First-principles data

Q: What does r2SCAN give for the Ta-Nb-Ru compound Ta<sub>3</sub>Nb<sub>2</sub>Ru in Imma, no. 74?
A: The bulk modulus is 215 GPa.

As measured, Pd4Si (amorphous) has a bulk modulus of 182 GPa (298 K, derived from measured elastic constants).
Task: estimate the r2SCAN result for palladium silicide (Pd<sub>4</sub>Si) in Cmmm, no. 65.
Answer: bulk modulus 175 GPa

Task: estimate the r2SCAN+rVV10 result for lead tin telluride (Pb<sub>3</sub>SnTe<sub>4</sub>) in P4/mmm, no. 123.
Answer: bulk modulus 45 GPa

Task: estimate the r2SCAN result for magnesium nickel germanide (Mg<sub>2</sub>NiGe<sub>2</sub>) in C2/m, no. 12.
Answer: bulk modulus 85 GPa

Q: What does r2SCAN give for the Pt-Ag compound Pt<sub>7</sub>Ag<sub>4</sub> in C2/m, no. 12?
A: The bulk modulus is 189 GPa.

Task: estimate the r2SCAN result for the Y-Th compound YTh<sub>2</sub> in P-6m2, no. 187.
Answer: bulk modulus 50 GPa

Q: What does r2SCAN give for ReMo<sub>3</sub>Ti<sub>4</sub>Cu<sub>24</sub>Se<sub>32</sub> in I-42m, no. 121?
A: The bulk modulus is 37 GPa.

When NiMn2O4 (Fd-3m) is measured, the bulk modulus is 206 GPa.
Task: estimate the r2SCAN result for nickel manganite (NiMn<sub>2</sub>O<sub>4</sub>) in Imma, no. 74.
Answer: bulk modulus 183 GPa

Task: estimate the r2SCAN result for indium manganite (MnInO<sub>3</sub>) in P6<sub>3</sub>/mmc, no. 194.
Answer: bulk modulus 193 GPa

Task: estimate the r2SCAN result for thorium germanide (ThGe<sub>3</sub>) in Pm-3m, no. 221.
Answer: bulk modulus 92 GPa

Q: What does r2SCAN+rVV10 give for copper indium aluminum antimonide (CuIn<sub>3</sub>Al<sub>8</sub>Sb<sub>12</sub>) in P1, no. 1?
A: The bulk modulus is 54 GPa.

Task: estimate the PBEsol result for indium zirconium nitride (InZr<sub>3</sub>N<sub>2</sub>) in P6<sub>3</sub>/mmc, no. 194.
Answer: bulk modulus 171 GPa